{"compound": "α-cristobalite SiO₂(101) with 4.9 single Si-OH groups per nm²", "system": "reaction O-MoCl4* + H2O + H2O → O-MoCl3(OH)* + HCl + H2O (co-reactant's ligand exchange; following O-H* + MoCl5 → O-MoCl4* + HCl; the grafted Mo is bonded to one O of the surface), 1.63 nm² supercell", "method": "HSE06-D3(BJ)//r²SCAN+rVV10", "remark": "r2SCAN+rVV10 missed its lab check on barriers; the saddle may be that of another motion", "activation barrier (from an intermediate) [eV]": 0.93, "transition-state energy (relative to the separated reactants) [eV]": -0.58, "reverse barrier (from an intermediate) [eV]": 0.53, "overall barrier (largest rise from any state to a later one, desorption included) [eV]": 1.66}
{"compound": "otherwise clean Si(001)-2×1 at ε∥ = +1.5%", "system": "reaction Cl* + H* → HCl(g) (recombinative desorption) at the two atoms of one dimer (Si-Cl and Si-H), 2.44 nm² supercell", "method": "RPBE//r²SCAN+rVV10", "remark": "r2SCAN+rVV10 missed its lab check on barriers; a lower path may exist; no saddle was found", "activation barrier [eV]": 2.36, "overall barrier (largest rise from any state to a later one, desorption included) [eV]": 2.42}